{"formula": "Ho2Ni17C3", "sg": "R-3m", "xc": "PBE", "volume [Å³/atom]": 11.6}
{"formula": "calcium iodide", "sg": "Pnnm", "xc": "r2SCAN+D4", "volume [Å³/atom]": 40.9}
{"formula": "ErMn12C6", "sg": "R-3m", "xc": "PBE", "volume [Å³/atom]": 9.8}
{"formula": "Al4B4N7As", "sg": "Pmm2", "xc": "r2SCAN+D3(BJ)", "volume [Å³/atom]": 12.5}